With HSE06 hybrid DFT, we obtain for the tin–vacancy complex (Sn_Ga–V_Ga) in zinc-blende AsGa in F-43m, cubic (charge 0, spin 1, about Cs symmetry, nucleus: As with 4 Ga at 2.45 to 2.47 Å, 7.87 Å from the atom with the most spin, mean of 2 alike) (remark: probably depends on the cell's size; the isotropic part lacks core polarization; in a test radical the isotropic part was over 25% off the all-electron value) an arsenic-75 hyperfine tensor eigenvalue with the smallest absolute value of -3.16 MHz, an intermediate-magnitude principal value of the ⁷⁵As hyperfine tensor of -3.56 MHz and an arsenic-75 hyperfine tensor eigenvalue with the largest absolute value of 21.7 MHz.